Computed values

Within HSE06 on r2SCAN geometries, a Zn atom (neighbours O at 1.95, 2.04 and 2.05 Å; H at 1.61 Å; nearest metal Zn at 2.75 Å; 1.61 Å from the defect) at an O vacancy holding two H (charge 0; as two H on metals; the missing O was bonded to 3 Zn; nearest metals Zn at 1.6 Å, Zn at 2.1 Å, Zn at 2.3 Å, Zn at 3.1 Å and In at 3.7 Å) in a-InGaZnO4 cooled at a rate of 270 × 10¹² K/s (remark: such values missed their lab check; a learned potential made the glass; the sign means little, as η is near 1) is found to have a quadrupole coupling C_Q of ⁶⁷Zn of 14.0 MHz and a field-gradient asymmetry η of 0.97.